Computed values

Within r2SCAN meta-GGA, orthorhombic Sr2Au2Sn [Immm] is found to have a real part of the relative permittivity at 633 nm of -11 and an imaginary dielectric function ε2(633 nm) of 14.